First-principles data

amorphous HfO₂ with 6.7 OH per 100 Å² of surface, diethylzinc adsorbed on a full inhibitor layer of aniline (bound by aniline + OH* → C6H6N* + H2O; 4.2 per nm²), less one molecule per cell,, cell footprint 1.19 nm² by transition-state theory on rev-vdW-DF2//r2SCAN+rVV10 (remark: not checked against measurements; one patch of a glass that a learned potential made; with estimated vibrations) -> Arrhenius activation energy of molecular desorption (250 °C) 0.45 eV, log10 of the rate constant of molecular desorption in s⁻¹ (150 °C) 11.6, log10 of the rate constant of molecular desorption in s⁻¹ (250 °C) 12.7
clean (10-10) surface of ruthenium, reaction MoO2Cl2 → MoOCl2* + O* at a full inhibitor layer of aniline (bound by aniline → C6H6N* + ½ H2; 3.3 per nm²), cell footprint 0.92 nm² by r2SCAN+rVV10 (remark: an unconfirmed saddle; r2SCAN+rVV10's magnetism here may be an artefact; the inhibitors move aside, over an unknown barrier) -> Bader charge of the reacting Mo atom at the transition state 1.68 e, Bader charge of the reacting O atom at the transition state -0.94 e
clean TiN(100) surface, reaction 2 CH3SO3* → C2H6SO3* + SO3* at a full inhibitor layer of methanesulfonic acid (bound by MeSO3H → CH3SO3* + ½ H2; 5.6 per nm²), cell footprint 1.78 nm² by optB88-vdW//r2SCAN+rVV10 (remark: r2SCAN+rVV10 missed its lab check on layers' densities and losses; other bonds change too; the products may lie far above their lowest places) -> reaction energy (to the adsorbed products) 1.95 eV
amorphous SiO₂ with 4.1 OH per 100 Å² of surface, reaction [C6H5O]* + MoCl5 → Cl* + [C6H5O]MoCl4 at a full inhibitor layer of phenol (bound by phenol + OH* → C6H5O* + H2O; 4.1 per nm²), 1.45 nm² surface unit cell, gas-phase pressure of 10 Pa by transition-state theory on r2SCAN+rVV10 (remark: not checked against measurements; one patch of a glass that a learned potential made; the slab has a lower form; with estimated vibrations) -> log10 of the net rate per site in s⁻¹, ignoring competing reactions (250 °C) -20.3, log10 of the net rate per site in s⁻¹, ignoring competing reactions (400 °C) -15.9, log10 of the net rate per site in s⁻¹, ignoring competing reactions (550 °C) -13.1
clean (111) surface of copper, reaction AlHMe2 → AlHMe* + Me* (AlHMe2 = hydridodimethylaluminium) at a full inhibitor layer of aniline (bound by aniline → C6H6N* + ½ H2; 5.4 per nm²), 1.48 nm² surface unit cell, gas-phase pressure of 10 Pa by transition-state theory on optB88-vdW//r2SCAN+rVV10 (remark: not checked against measurements; an inhibitor lifts off the surface, over an unknown barrier; from a constrained structure, not a true saddle; includes a rearrangement of the surface; other bonds change too; the inhibitors move aside, over an unknown barrier; the top may be a constrained point on the way into the layer; with estimated vibrations) -> log10 of the rate constant of the reaction from the adsorbed state in s⁻¹ (250 °C) 4.8
clean (110) surface of tungsten, reaction HfCp(NMe2)3 → C11H22HfN3* + H* (by C-H scission; HfCp(NMe2)3 = (cyclopentadienyl)tris(dimethylamido)hafnium) at a full inhibitor layer of 1-octanethiol (bound by OctSH → C8H17S* + ½ H2; 6.1 per nm²), cell footprint 1.48 nm² by optB88-vdW//r2SCAN+rVV10 (remark: not checked against measurements; from a constrained structure, not a true saddle; the inhibitors move aside, over an unknown barrier) -> transition-state energy (relative to the separated reactants) 13.72 eV, activation barrier (from the adsorbed state) 14.42 eV, shift of the transition-state energy by the inhibitor (inhibited less uninhibited surface, each at its best site) 16.24 eV